First-principles data

Crystal, Symmetry, Theory, Result
Sr₂MgAl₃Ge₄, P4̄m2, r2SCAN meta-GGA, states at the Fermi level per eV per atom of its element (Sr 4d) 0.19; states at the Fermi level per eV per atom of its element (Al 3p) 0.23; states at the Fermi level per eV per atom of its element (Ge 4s) 0.061; states at the Fermi level per eV per atom of its element (Ge 4p) 0.19
YMg4S5, I4/mmm, r2SCAN meta-GGA, states at the Fermi level per eV per atom of its element (Y 4d) 0.91; states at the Fermi level per eV per atom of its element (S 3p) 0.021
Cu₂NiSi, I4̄m2, r2SCAN meta-GGA, states at the Fermi level per eV per atom of its element (Cu 3d) 0.13; states at the Fermi level per eV per atom of its element (Ni 3d) 0.53; states at the Fermi level per eV per atom of its element (Si 3p) 0.43
Sc4Ir2Au, R-3m, r2SCAN meta-GGA, states at the Fermi level per eV per atom of its element (Sc 3d) 0.42; states at the Fermi level per eV per atom of its element (Ir 5d) 0.12; states at the Fermi level per eV per atom of its element (Au 5d) 0.046